Computed values

NaF in Cmcm was studied in HSE, where its calculated bandgap energy equals 8.15 eV. In experiments on NaF (NaCl structure, Fm-3m), the band gap is 11.6 eV.
Within an optimally tuned hybrid with spin-orbit coupling, TaScO4 in I-4m2, tetragonal is found to have a calculated bandgap energy of 4.98 eV.
Within HSE, Pt2K3RbTe4 in Pmmn, orthorhombic is found to have a calculated bandgap energy of 1.54 eV.
Ag2CaSrAs2 in P-3m1, trigonal was studied in HSE, where its calculated bandgap energy equals 0.31 eV.
Within HSE, PaCl4F in I4/m, tetragonal is found to have a calculated bandgap energy of 3.98 eV.
PtTl2I4 in P4/mmm, tetragonal was studied in HSE, where its calculated bandgap energy equals 1.83 eV.
Within r²SCAN, In2Hg2Ba in I4/mmm, tetragonal is found to have a calculated bandgap energy of 0.00 eV.
Within HSE, HgLu2F6 in Fm-3m, cubic is found to have a calculated bandgap energy of 5.03 eV.